Simulation summary

low-density a-InGaZnO4 model with ρ = 4.75 g·cm⁻³, 10 non-hydroxyl O atoms (those within 4 Å of the defect) at interstitial H (charge -1; as a hydroxyl; nearest metals Zn at 2.6 Å, In at 2.7 Å, Ga at 2.7 Å, Zn at 2.8 Å and Ga at 2.9 Å)
functional: r²SCAN
remark: not checked against measurements; a learned potential made the glass; metals trap two of the electrons, and in HSE06 such forms are almost never as stable as charge +1; includes a lasting rearrangement of the glass; without the cell's charged background, about 0.2 eV higher per unit of positive charge
mean initial-state chemical shift in O 1s binding energy with respect to the same sites in the defect-free host: -0.35 eV